Computed values

Formula & System & Theory & Remark & top of the proposed energy profile, referenced to the adsorbed reactant [eV] \\
\hline
MoCl$_5$* → MoCl$_4$* + Cl* on Mo(110) already carrying 10.7 × 10¹⁴ Si adatoms/cm² & lateral cell area: 1.12 nm² & r2SCAN+rVV10//rev-vdW-DF2 & the same calculation in rev-vdW-DF2 missed its lab check on clean surfaces' barriers; an adsorbed state may be short-lived; it may split as it lands; no saddle, as the path falls straight to the products & 0.37 \\